DFT results

formula; symmetry; theory; maximum ρλ over the transport axes [×10⁻¹⁶ Ω m²]
Sr5Ca2Sn3N2; Cmmm, no. 65; DFT-r2SCAN; 405